Simulation summary

We ran r2SCAN on substitutional Cl on the P site (next to 3 Mn and 6 Rh) in MnPRh (space group P-62m) (1 in every 9 substituted) and found that its length of lattice vector a is 6.317 Å, its cell length c is 3.620 Å, its average bond length at the dopant site (9 nearest neighbors) is 2.625 Å and its change in average atomic volume is 4.050 %.

When AsCuLa (space group Cmcm) is calculated with r2SCAN, the length of lattice vector a is 4.150 Å, the unit-cell edge length b is 7.193 Å, the cell length c is 8.626 Å, the volumetric mass density is 7.154 g/cc, the average nearest-neighbor distance is 2.672 Å and the mean bond length at the As site for 3-fold coordination is 2.397 Å.

When Ca₆Mg₂Sr (space group P4/mmm) is calculated with r2SCAN, the length of lattice vector a is 5.322 Å and the cell length c is 13.05 Å.

We ran PBEsol on Mn2FeAs (space group F-43m) and found that its length of lattice vector a is 5.632 Å, its volumetric mass density is 8.947 g/cc, its average nearest-neighbor distance is 2.439 Å and its minimum interatomic distance is 2.439 Å.

We ran rVV10 on Ge substituting for Ga (site 3 of 4) in Ga2TeSe (space group P-1) (1 in 16) and found that its length of lattice vector a is 4.042 Å, its unit-cell edge length b is 6.931 Å, its cell length c is 16.96 Å, its average bond length at the dopant site (4 nearest neighbors) is 2.630 Å and its change in average atomic volume is 0.386 %.

When Br substituting for S (site 2 of 2) in Y4AgSeS2 (space group P2/m) (1 in 8) is calculated with r2SCAN, the length of lattice vector a is 7.024 Å, the unit-cell edge length b is 3.964 Å, the cell length c is 7.084 Å, the average bond length at the dopant site (6 nearest neighbors) is 2.996 Å and the change in average atomic volume is 1.608 %.

When Al₈Mo₃ (space group C2/m) is calculated with r2SCAN, the length of lattice vector a is 9.175 Å, the unit-cell edge length b is 3.631 Å, the cell length c is 10.03 Å, the volumetric mass density is 5.099 g/cc, the average nearest-neighbor distance is 2.619 Å and the ∠(a, c) of the conventional cell is 100.9 degrees. Measurements on Al8Mo3 (C2/m) find a density of 5.049 g/cm³ (monoclinic, phase stable above 1403 K, X-ray).

When CoSbSc₄ (space group C2/c) is calculated with r2SCAN, the length of lattice vector a is 8.274 Å, the unit-cell edge length b is 12.38 Å and the cell length c is 5.578 Å.

We ran r2SCAN on As₂CaRb₂Sr (space group P-4m2) and found that its length of lattice vector a is 5.299 Å and its cell length c is 7.981 Å.

We ran r2SCAN on Al substituting for Sn (site 2 of 4) in a sheet of HfSn4SSe9 (25% Al) and found that its length of lattice vector a is 3.682 Å, its unit-cell edge length b is 32.88 Å, its thickness t measured between outermost atomic centres is 3.510 Å, its average bond length at the dopant site (6 nearest neighbors) is 2.577 Å and its relative change in area per atom is -3.788 %.

When IrMgZn₂ (space group I-4m2) is calculated with r2SCAN, the length of lattice vector a is 3.768 Å, the cell length c is 8.133 Å, the volumetric mass density is 9.988 g/cc, the average nearest-neighbor distance is 2.664 Å and the minimum interatomic distance is 2.664 Å.

When substitutional Al on the Zn site (site 2 of 2) in CdO₄Zn₃ (space group R-3m) (dopant: Al, 16.7%) is calculated with r2SCAN, the length of lattice vector a is 3.016 Å, the cell length c is 33.29 Å, the average bond length at the dopant site (6 nearest neighbors) is 2.011 Å and the change in average atomic volume is 4.104 %.